DFT results

With HSE06, we obtain for the (331) surface of InWO4 in Cmmm (ending in O over InWO2, from the bulk band edges) a conduction band minimum below the vacuum level of 4.56 eV. Calculations on HoCuS2(100) in Pnma (outermost layer S, subsurface Ho, from the bulk band edges) with HSE06 (remark: 4f levels left out) yield an E_vac − E_VBM of 6.28 eV. Calculations on Mg on the Hf site paired with Ti on the Hf site in baddeleyite-type hafnium oxide with PBE0 (remark: Mg_Hf–Ti_Hf(-4) may not be converged) yield a complex binding energy for (Mg(Hf)-Ti(Hf))^4- formed from Mg(Hf)^2- + Ti(Hf)^2- (isolated defects minus complex) of -0.69 eV. With r2SCAN+rVV10, we obtain for Y6FeSb2(10-10) in P-62m (outermost layer Y, subsurface Sb and Y) a vertical relaxation of surface yttrium (negative towards the centre of the slab) of -0.21 angstrom. Calculations on the (310) surface of V5Sb4 in I4/m (ending in Sb over V, Sb and V) with r²SCAN yield a WF of 4.56 eV. Calculations on the (011) surface of MnNbF6 in P-1 (ending in half a plane of F over 2 F and MnNb, from the bulk band edges) with r2SCAN+U yield an E_vac − E_VBM of 5.19 eV. With r2SCAN+rVV10 with HSE06 band edges, we obtain for O on the N site in C28H16Cu2FeN12 in P-1 (2i site at (0.2, 0.79, 0.02), in equilibrium with the host's decomposition products) an E_form (EF at midgap) of 1.88 eV. With r²SCAN, we obtain for AgV2(P2O7)2 in P-1 a formation energy per atom of -2.33 eV atom⁻¹. Calculations on Y3Sc3NiTe2(0001) in P-62m (outermost layer Y3Ni, subsurface Sc3Te2) with r²SCAN yield a WF of 3.37 eV. Calculations on a (100) slab of trinickel phosphide (Ni3P) in Cmcm (outermost layer Ni3P, subsurface Ni3P) with r²SCAN yield a WF of 4.88 eV. With r²SCAN, we obtain for ErIrGa(100) in Pnma (outermost layer Er, subsurface Ga) a WF of 2.86 eV. Calculations on an O vacancy in TiGeO4 in P21/c (4e site (0.35, 0.7, 0.66)) with r2SCAN with HSE06 band edges (remark: further charges may be stable) yield a ZPL energy for hole capture by the 0 charge state of 2.72 eV, a Franck–Condon shift for hole capture at charge 0 of 1.27 eV, an average phonon energy for hole capture in charge state 0 of 51 meV, a Huang–Rhys factor (lower bound) for hole capture in the 0 charge state of 24.8, a classical energy barrier for hole capture by multiphonon emission at charge 0 of 0.41 eV and a peak emission energy Eem for hole capture at charge 0 (if radiative) of 1.45 eV. With HSE06, we obtain for Tl2Cu2Hf3Se8(20-1) in C2/m (outermost layer Tl, subsurface Se, from the bulk band edges) a conduction band minimum below the vacuum level of 3.32 eV. With RPA+ on HSE06's orbitals, we obtain for Ta migration by the interstitial mechanism in Ge (diamond-cubic, charge +1, unpaired electrons: 2) (remark: The program warned of gap_may_close) a ΔEm for three-dimensional migration of 1.23 eV. Calculations on indium tungstate (In2W3O12) in Pbcn with r²SCAN yield a distance between the nearest tungsten and oxygen atoms of 1.77 angstrom and a distance between the nearest indium and oxygen atoms of 2.11 angstrom. Calculations on a boron–nitrogen divacancy in zincblende boron nitride with HSE06 (remark: shallow levels aren't counted) yield a maximum stable charge of 2 e and a lowest stable charge state q_min of -2 e.